cubic calcium magnesium selenide (CaMgSe2) (space group Fd-3m) | r2SCAN+rVV10 | calculated smallest valence-to-conduction band separation at the same k-point 2.81 eV
rhombohedral yttrium copper phosphide (Y3Cu3P4) (space group R-3m) | DFT (r2SCAN) | magnetization M 0.00 Bohr magnetons per atom